r²SCAN run on ZnLa₈ [I4/mmm, tetragonal] finished: volume = 33.8 Å³/atom
PBEsol run on W2MoGe3Si3 [I4mm] finished: volume = 14.1 Å³/atom
SevenNet-l3i5 (machine-learned potential) run on Ga₈Pd₆Mg [R3̄, rhombohedral] finished: volume = 17.1 Å³/atom
PBEsol run on Fe₅Mn₆Ge [Cmmm, orthorhombic] finished: volume = 10.9 Å³/atom
PBEsol run on AlBaSiF [P4/nmm, tetragonal] finished: volume = 21.1 Å³/atom
rVV10 run on Sn₃TaS₂Se₆ [P2/m, monoclinic] finished: volume = 25.8 Å³/atom
PET-MAD-S 1.6 (machine-learned potential) run on Hf₄CN [I4₁md, tetragonal] finished: volume = 15.7 Å³/atom
HSE06 run on CsAuS2 [P4/mbm] finished: volume = 30.0 Å³/atom